near-interfacial H_i defect in an a-HfO₂/a-SiO₂ stack, on the a-SiO₂ side, 2.5 Å from interface 2, bonds: 1 O at charge +1, 1 Si at charge -1, Fermi level at the valence band maximum of a-HfO₂, chemical potential from H₂ molecules by HSE06 (remark: one site in one model; not converged with the cell's size; not checked against measurements) -> formation energy (charge -1) 3.98 eV
gas-phase reaction Ta((CH3)3CN)(N(CH3)2)3 → Ta(N(CH3)2)3 + (CH3)3CN by a collision-limit estimate on ωB97M(2)//PBE0-D3(BJ) with Lindemann falloff (remark: not checked against measurements; a species has a lower, rearranged form; the products need a change of spin) -> log10 of an upper bound on the rate constant in s⁻¹ (300 °C, in 100 Pa of N2) -35.1
methylated a-SiO₂ representing SiOCH, with surface densities of 2.8 nm⁻² for Si-CH₃ and 1.4 nm⁻² for OH, RuO4 adsorbed on a full inhibitor layer of methanesulfonic acid (bound by MeSO3H + OH* → CH3SO3* + H2O; 0.7 per nm²), cell footprint 1.45 nm² by transition-state theory on ωB97M-V//r2SCAN+rVV10 (remark: not checked against measurements; one patch of a glass that a learned potential made; the slab may have a lower form; with estimated vibrations) -> Arrhenius activation energy of molecular desorption (250 °C) 0.35 eV, log10 of the rate constant of molecular desorption in s⁻¹ (150 °C) 11.2, log10 of the rate constant of molecular desorption in s⁻¹ (250 °C) 12.0, log10 of the rate constant of molecular desorption in s⁻¹ (350 °C) 12.5
otherwise hydrogen-covered germanium (001)-(2×1) surface, reaction GeCl2(g) → GeCl2* (addition to dangling bonds; the Ge atom bridges the two sites) at the two atoms of one dimer (bare Ge and bare Ge), cell cross-section 2.56 nm² parallel to the surface by HSE06-D3(BJ)//r2SCAN+rVV10 with a ωB97M-V cluster correction (remark: not checked against measurements; one of the step's bonds has already formed) -> adsorption energy before reaction (negative if bound) -1.23 eV
ligand-exchange pathway from RhF₆ + Al(CH₃)₃ to Rh(CH₃)F₅ + Al(CH₃)₂F in the gas phase by PBE0-D3(BJ)//ωB97X-D3(BJ) (remark: not checked against measurements; one step's saddle wasn't found in DFT) -> transition-state enthalpy at 298 K (relative to the separated reactants, quartet path, step 2 of 2) -313.3 kJ/mol
wurtzite-structure GaN with 16.7% of its cation sites occupied by In, (0001) thin film under +1% biaxial strain, one quasirandom Ga₄₀In₈N₄₈ supercell by r2SCAN (remark: not checked against measurements) -> longitudinal sound speed along c at open circuit 7.48 km/s
gas-phase reaction Mo2O4I4 → 2 MoO2I2 by r2SCAN+rVV10//PBE0-D3(BJ) (remark: not checked against measurements) -> dissociation enthalpy at 298 K 26.9 kJ/mol
molybdenum (Mo) [Im-3m], relaxed [100] tensile loading at a fixed hydrostatic pressure of 4 GPa, with the pressurized crystal as the stress and strain reference by r2SCAN -> strain enthalpy (at 15% tensile strain) 307.1 meV/atom
rhodium monosilicide (RhSi) [Pnma], isolated 0.31 nm thick (010) slab, 2-monolayer film, J ∥ [001], 300 K by r2SCAN (remark: not checked against measurements; very sensitive to the Fermi level) -> ballistic conductance per width 1.89 G₀/nm, ballistic conductance per cross-sectional area 0.473 ×10¹⁵ S/m², ratio to the bulk's ballistic conductance per area 1.98, ratio to the bulk's conductivity (at the same constant relaxation time) 1.92
reaction [Sn(OH)₆]²⁻ + C₂H₄O₂ ⇌ [Sn(C₂H₃O₂)(OH)₅]²⁻ + H₂O in aqueous solution, ligand, in any protonation state: acetate by DLPNO-CCSD(T)/CBS//B3LYP-D4 plus ωB97M-V/SMD solvation with no outer waters (remark: not checked against measurements, and ωB97M-V/SMD's mean absolute error on binding constants is 8.1 log units) -> log10 of the equilibrium constant at 25 °C 5.7
reduced-density amorphous InGaZnO₄ (ρ = 5.53 g cm⁻³), In atom (bonded to 5 O; to 6 O without the defect; 2.23 Å from the defect) at an O vacancy (charge +2; the missing O was bonded to 1 In and 3 Zn; nearest metals Zn at 2.1 Å, In at 2.2 Å, Zn at 2.7 Å, Zn at 2.8 Å and Ga at 3.3 Å) by LAK on r2SCAN geometries (remark: such values missed their lab check, which had only other elements; a learned potential made the glass) -> quadrupole coupling C_Q of ¹¹⁵In -226 MHz
gas-phase reaction SiH3OCH(CH2N(CH3)2)(CH3) → CH3N(CH3)CH2C(CH3)O + SiH4 by PBE0-D3(BJ) (remark: the same calculation in ωB97M-V missed its lab check on main-group barriers) -> activation enthalpy at 298 K (one step) 241.9 kJ/mol, activation entropy at 298 K and 1 bar (one step) -13 J/(mol K)